| formula | case | theory | remark | result |
|---|---|---|---|---|
| bare InP(111)A-(2×2) | neutral Si atom on In's site, 1.80 nm² surface cell | r2SCAN+rVV10 | - | Bader charge of Si in the top atomic layer 1.38 e; Bader atomic charge of Si in layer 3 1.94 e; q(Si), Bader, 5th atomic layer 1.88 e |
| substitutional Si on the Ti site in an a-HfO$_2$/a-SiO$_2$ stack between TiN(001) electrodes with an excess of 1.7 O per nm² | in the electrode's outer plane at interface 1 (with the amorphous HfO2), at a site bonded to 5 N + 1 O, 8.6×10¹³ per cm² | DFT-HSE06 | one site in one model | QTAIM atomic charge of Si 3.09 e |